{"formula": "WVO5", "sg": "P1", "xc": "hybrid DFT (HSE06)", "calculated E_gap [eV]": 1.58}
{"formula": "GaInAs2", "sg": "C222", "case": "Vac_As⁰ (site 2 of 2), 24-atom supercell", "lab value": "Ga0.5In0.5As (alloy, F-43m): band gap = 0.72 eV (polycrystal, 300 K, direct, n = 5e16 to 2.5e18 cm-3, photoconductivity)", "xc": "LAK", "calculated largest energy gap near the Fermi level [eV]": 0.938, "calculated HOMO-LUMO gap [eV]": 0.000}
{"formula": "vacancy-ordered double perovskite rubidium hexaiodotellurate", "sg": "P4/mnc", "case": "Vac_Rb⁰, 36-atom supercell, referenced to the pure elements", "xc": "hybrid DFT (HSE06)", "remark": "doubtful: it includes the strain energy of another functional's geometry", "formation energy E_f [eV]": 4.37}
{"formula": "InPd2Hf", "sg": "P4/mmm", "case": "+1.6% biaxial strain in the (001) plane, indexed on the ordered cell", "xc": "DFT (PBEsol)", "lattice parameter along the a axis [Å]": 3.401, "c-axis length [Å]": 6.207}